First-principles data

Formula; Symmetry; System; Method; Remark; Result
α-quartz silica; -; S–As complex (S_O–As_Si), charge +1, atom: S with 1 As at 2.10 Å and 1 Si at 2.14 Å, part of the defect; r²SCAN; -; S Bader charge q (ground state) -0.75 e
Ru; P63/mmc; in compression along [2-1-10], other stresses relaxed; r²SCAN; past the first instability in r2SCAN; "effective elastic modulus of the slowest sound wave at a compressive strain of 14% 19.8 GPa; effective elastic modulus of the slowest sound wave at a compressive strain of 15.3% -3.1 GPa"
first intermediate in the aqueous cleavage of the Si-Si bond of SiH2(OH)-SiH2OH (a cluster model of silicon) by OH⁻; -; "3 further explicit waters, etchant at 1 mol/L, associative path; at this point: adduct"; B3LYP-D4/C-PCM; -; r(Si–Si_leaving) 2.353 Å
bare Co(0001) as against amorphous SiO₂ with 4.1 × 10¹⁴ OH/cm²; -; "initial uptake of MoCl5 after the inhibitor 3-hexyne (100 Pa; a full layer wherever it stays), at 10 Pa precursor"; transition-state theory on r2SCAN+rVV10 (no better than guessing on published processes); "this method missed its lab check on sticking probabilities; first steps on ideal surfaces, not a film's selectivity; one patch of a glass that a learned potential made; the limits are for a further step that takes 1 s or no time; the slab has a lower form; this approach missed its lab check on selectivity; uptake on Co(0001) is rough; uptake on SiO2 may be too low"; "lower bound on log10(r_uptake on Co(0001) / r_uptake on SiO₂) at 400 °C -2.4; lower bound on log10(r_uptake on Co(0001) / r_uptake on SiO₂) at 550 °C -4.5; upper limit of log10(R_Co(0001)/R_SiO₂) for uptake at 400 °C 1.8; upper limit of log10(R_Co(0001)/R_SiO₂) for uptake at 550 °C 2.2"
OH adsorbed on hydroxylated wurtzite ZnO(10-10), with 3.0 terminal OH, 3.0 bridging OH and 3.0 H2O per nm²; -; molecular adsorption, coverage 0.75 nm⁻²; r2SCAN+rVV10; "the gap nearly closes, so it's sensitive to the cell and method; at best metastable, as a reacted form is lower in r2SCAN+rVV10"; "d_min(O_ads-Zn_surf) 2.02 Å; largest change in d(O–H) from the free to the adsorbed molecule -0.009 Å"
gas-phase reaction CuCp(OH2) → CuCp + H2O; -; -; ωB97M(2)//PBE0-D3(BJ); this method missed its lab check; enthalpy of bond dissociation at 298 K 90.9 kJ mol⁻¹
clean GaSb(110) with adsorbed AlCl₃; -; molecular adsorption, coverage 0.63 nm⁻²; r2SCAN+rVV10; this method missed its lab check; adsorption energy referenced to half a gas-phase Al₂Cl₆ molecule -1.08 eV
amorphous In-Ga-Zn-O (In:Ga:Zn = 2:1:1); -; In atom (bonded to 6 O at 2.11 to 2.44 Å) (the lower in coupling of 2 such), pristine structure from quench run 4; LAK on r2SCAN geometries; "such values missed their lab check, which had only other elements; a learned potential made the glass"; quadrupole coupling constant C_Q of ¹¹⁵In -154 MHz
gas-phase dissociative ionization e⁻ + SnMe3Ph → SnMe2Ph + CH3⁺ + 2 e⁻; -; -; PBE0-D3(BJ)//ωB97X-D3(BJ); not checked against measurements; 0 K thermochemical limit for the reaction 12.85 eV
the gas-phase dissociative electron attachment e⁻ + AlMe2(OPh) → AlMe(OPh)⁻ + CH3; -; -; ωB97M-V//ωB97X-D3(BJ); not checked against measurements; 0 K thermochemical limit for the reaction 2.15 eV
CaZn₁₁; I4₁/amd, tetragonal; r2SCAN-relaxed structure; LAK + Boltzmann transport with a constant relaxation time; "the same calculation in r2SCAN missed its lab check on Hall coefficients for a constant mean free path; the mean Hall coefficient's sign depends on the scattering that is assumed"; "ordinary RH at 295 K (H ∥ a, low-field limit, negative if electron-like) -3.56 ×10⁻¹⁰ m³/C; ordinary Hall coefficient R0 in the low-field limit (T = 295 K, H ∥ c, negative for electrons) -0.003 ×10⁻¹⁰ m³/C; orientationally averaged weak-field ordinary Hall coefficient at 295 K -2.38 ×10⁻¹⁰ m³/C"
non-polar orthorhombic (Pbcn) Hf0.5Zr0.5O2 with Co on 3.12% of the cation sites and compensating vacancies on 1.56% of the O sites; -; stress-free, one quasi-random Zr16Hf15CoO63 cell; r2SCAN+rVV10; -; "effective coordination of O atoms 2.9; mean bond distance of O to its bonded neighbours 2.085 Å"